DFT results

When TiBaO3 (P4mm) is measured, the formation enthalpy is -1659.8 kJ/mol (298 K). Within SevenNet-l3i5 (machine-learned potential), TiBaO₃ (space group P3m1, #156) is found to have a formation energy of -2.56 eV per atom.
Within HSE06 hybrid DFT, Al₄GaN₂P₃ (space group R3m, #160) (remark: doubtful: it includes the strain energy of another functional's geometry) is found to have a formation energy of -0.60 eV per atom.
LaSc2O4 (space group Cmcm) was studied in r2SCAN meta-GGA, where its formation energy equals -3.60 eV per atom.
Within SCAN+rVV10, HfZnN₂ (space group P3m1, #156) is found to have a formation energy of -1.26 eV per atom.